Computed values

## monoclinic Cu2ZnSiTe2Se2 (C2)
r2SCAN's bands fitted to HSE06's (with spin-orbit coupling) results
SOC-included HSE06 gap of the input bands: 1.24 eV

## orthorhombic BeIn2O4 (Pnma)
r2SCAN's bands fitted to HSE06's (with spin-orbit coupling) results
SOC-included HSE06 gap of the input bands: 3.38 eV

## triclinic Nb2SiTe4 (P-1)
r2SCAN's bands fitted to HSE06's (with spin-orbit coupling) results
SOC-included HSE06 gap of the input bands: 0.36 eV

## tetragonal Ag2GaBS4 (I-4)
r2SCAN's bands fitted to HSE06's (with spin-orbit coupling) results
SOC-included HSE06 gap of the input bands: 2.80 eV

## Al2Si2O7 (C2/c)
r2SCAN's bands fitted to HSE06's (with spin-orbit coupling) results
SOC-included HSE06 gap of the input bands: 7.19 eV

## orthorhombic HgZn2Se3 (Imm2), temperature: 300, bands: hse06, carriers: holes, doping: 19
r2SCAN's bands fitted to HSE06's (with spin-orbit coupling) results
SOC-included HSE06 gap of the input bands: 1.22 eV

## rhombohedral CdZnSeS (R3m)
r2SCAN's bands fitted to HSE06's (with spin-orbit coupling) results
SOC-included HSE06 gap of the input bands: 2.20 eV

## tetragonal ordered Hg0.25Zn0.75Te (I-42m), temperature: 600, bands: hse06, carriers: electrons, doping: 19
r2SCAN's bands fitted to HSE06's (with spin-orbit coupling) results
SOC-included HSE06 gap of the input bands: 1.36 eV